Relaxed structures from a DFT study of Bi on In's site in InP (F-43m)

They can include metastable forms, forms that only their symmetry keeps from distorting, and reference structures, such as a clean host or a free molecule. Many lattices were held, and may come from another functional. Learned potentials proposed many of the starting structures, and made any amorphous part.

A supercell with the defect (1 Bi, 107 In and 108 P atoms), relaxed in r2SCAN:
216
Lattice="0 0 17.7201 0 17.7203 0 -17.7203 0 0" pbc="T T T"
In -11.812 0 0
In -5.91 -0.001 0.001
In -14.723 2.998 -0.002
In -8.86 2.956 0
In -2.988 2.988 0.008
In -5.921 5.922 0.003
In 0.001 5.909 0
In -14.763 8.86 0
In -8.859 8.859 0
In -2.956 8.86 0
In -11.796 11.796 0.003
In 0 11.812 0
In -2.997 14.723 -0.001
In -8.86 14.763 0
Bi -17.71 17.712 0.012
P -10.336 1.477 1.477
P -4.436 1.478 1.48
P -7.386 4.433 1.478
P -1.477 4.435 1.48
P -13.259 4.461 1.485
P -16.243 7.385 1.477
P -10.329 7.392 1.484
P -4.433 7.386 1.479
P -13.289 10.336 1.479
P -7.392 10.329 1.484
P -1.477 10.336 1.477
P -16.245 13.292 1.476
P -10.336 13.289 1.479
P -4.46 13.259 1.485
P -13.292 16.244 1.476
P -7.385 16.243 1.478
P -16.135 1.599 1.585
P -1.597 16.137 1.584
In -14.731 0.005 2.989
In -8.86 0 2.957
In -2.998 0.002 2.996
In -11.807 2.956 2.957
In -5.912 2.956 2.957
In -0.002 2.998 2.998
In -14.764 5.913 2.956
In -8.858 5.908 2.959
In -2.956 5.912 2.956
In -11.814 8.863 2.958
In -5.908 8.858 2.959
In 0 8.86 2.957
In -14.767 11.813 2.953
In -8.863 11.814 2.958
In -2.956 11.807 2.957
In -0.005 14.732 2.989
In -11.813 14.767 2.953
In -5.913 14.764 2.956
P -7.386 1.478 4.433
P -1.479 1.478 4.433
P -10.334 4.433 4.434
P -4.431 4.431 4.431
P -13.287 7.386 4.434
P -7.383 7.383 4.434
P -1.478 7.386 4.433
P -16.242 10.336 4.431
P -10.337 10.337 4.433
P -4.433 10.334 4.434
P -13.291 13.291 4.43
P -7.386 13.287 4.434
P -16.244 16.244 4.428
P -10.335 16.242 4.431
P -13.262 1.484 4.459
P -16.235 4.461 4.461
P -1.484 13.262 4.458
P -4.461 16.235 4.461
In -5.925 0.002 5.926
In 0 0 5.908
In -14.764 2.956 5.913
In -8.858 2.958 5.909
In -2.956 2.955 5.911
In -11.812 5.909 5.909
In -5.907 5.907 5.909
In -0.002 5.925 5.926
In -14.762 8.863 5.907
In -8.86 8.86 5.907
In -2.958 8.858 5.909
In -17.717 11.796 5.924
In -11.814 11.814 5.906
In -5.909 11.812 5.909
In -14.767 14.767 5.907
In -8.863 14.762 5.907
In -2.956 14.764 5.913
In -11.796 17.717 5.924
P -16.243 1.477 7.384
P -10.328 1.482 7.392
P -4.432 1.478 7.387
P -13.286 4.433 7.386
P -7.382 4.432 7.385
P -1.478 4.432 7.386
P -16.237 7.392 7.391
P -10.335 7.384 7.385
P -4.432 7.382 7.385
P -13.287 10.337 7.383
P -7.384 10.335 7.385
P -1.482 10.329 7.392
P -16.242 13.289 7.385
P -10.337 13.287 7.383
P -4.433 13.286 7.386
P -13.289 16.242 7.385
P -7.392 16.236 7.391
P -1.477 16.243 7.384
In -14.763 0 8.86
In -8.859 0 8.862
In -2.956 0 8.86
In -11.812 2.958 8.863
In -5.906 2.958 8.86
In 0 2.956 8.86
In -14.762 5.908 8.862
In -8.859 5.907 8.861
In -2.958 5.906 8.86
In -11.813 8.86 8.86
In -5.907 8.859 8.861
In 0 8.859 8.862
In -14.762 11.814 8.857
In -8.86 11.813 8.86
In -2.958 11.812 8.863
In -11.814 14.762 8.857
In -5.908 14.762 8.862
In 0 14.763 8.86
P -13.287 1.478 10.334
P -7.389 1.482 10.332
P -1.477 1.477 10.336
P -16.242 4.433 10.334
P -10.335 4.432 10.338
P -4.432 4.432 10.337
P -13.286 7.383 10.337
P -7.383 7.383 10.337
P -1.482 7.389 10.332
P -16.236 10.329 10.328
P -10.335 10.336 10.336
P -4.432 10.335 10.338
P -13.287 13.287 10.335
P -7.383 13.286 10.337
P -1.478 13.287 10.334
P -16.243 16.243 10.335
P -10.329 16.236 10.328
P -4.433 16.242 10.334
In -11.794 0.002 11.795
In 0.001 -0.001 11.811
In -14.764 2.956 11.808
In -8.86 2.958 11.814
In -2.954 2.954 11.81
In -17.717 5.921 11.799
In -11.812 5.907 11.813
In -5.908 5.908 11.813
In -14.762 8.858 11.812
In -8.859 8.859 11.814
In -2.958 8.86 11.814
In -11.812 11.812 11.812
In -5.907 11.812 11.813
In -0.002 11.794 11.795
In -14.764 14.764 11.807
In -8.858 14.762 11.812
In -2.956 14.764 11.808
In -5.921 17.717 11.799
P -16.24 1.477 13.285
P -10.334 1.478 13.288
P -4.452 1.481 13.268
P -13.289 4.431 13.289
P -7.383 4.432 13.288
P -1.481 4.452 13.268
P -16.242 7.386 13.288
P -10.335 7.382 13.288
P -4.432 7.383 13.288
P -13.286 10.334 13.287
P -7.382 10.335 13.288
P -1.478 10.334 13.288
P -16.235 13.259 13.259
P -10.334 13.286 13.287
P -4.431 13.289 13.29
P -13.259 16.235 13.259
P -7.386 16.242 13.288
P -1.477 16.24 13.285
In -14.724 0.001 14.723
In -17.713 2.987 14.734
In -0.001 14.722 14.722
In -2.986 17.713 14.734
In -8.86 0 14.764
In -11.809 2.955 14.765
In -5.91 2.955 14.766
In -14.763 5.912 14.764
In -8.861 5.906 14.762
In -2.954 5.91 14.766
In -11.812 8.858 14.762
In -5.906 8.86 14.762
In 0 8.86 14.764
In -14.764 11.808 14.764
In -8.858 11.812 14.762
In -2.956 11.809 14.764
In -11.807 14.764 14.764
In -5.912 14.764 14.764
P -16.138 16.137 16.123
P -13.287 1.478 16.241
P -7.384 1.477 16.243
P -1.571 1.571 16.152
P -16.24 4.435 16.242
P -10.334 4.432 16.242
P -4.453 4.453 16.239
P -13.287 7.386 16.242
P -7.389 7.389 16.238
P -1.477 7.384 16.243
P -16.243 10.336 16.243
P -10.328 10.328 16.238
P -4.432 10.334 16.242
P -13.262 13.262 16.236
P -7.386 13.287 16.242
P -1.479 13.287 16.242
P -10.336 16.243 16.243
P -4.435 16.24 16.243
In -11.794 5.925 17.718
In -5.925 11.794 17.718
In -14.732 14.732 17.715
